With PBEsol on rescaled r2SCAN geometries, we obtain for C trapped at a vacancy of Ta in Ta5N6 [P63/mcm] (the lowest of the inequivalent Ta sites, C next to 1 N, host N/Ta displaced off the lattice sites) (remark: not checked against measurements; the real crystal is probably full of vacancies, unlike this ideal one; a site further from the vacancy may bind it more) an interstitial C–vacancy binding energy without zero-point correction (positive = attractive) of -0.35 eV and a C–vacancy binding energy (relative to interstitial C, positive for attraction, with r2SCAN ZPE correction) of -0.35 eV.
Calculations on the reaction Ni(tmeda)Cl2* + Al(CH3)3* → Ni(tmeda)Cl* + Al(CH3)3Cl* on Al-terminated Ni2Al3(10-11) (tmeda: tetramethylethylenediamine) with optB88-vdW//rev-vdW-DF2 (remark: this method puts whole depositions too far uphill) yield a reaction energy at infinite separation of the adsorbed species of -0.34 eV.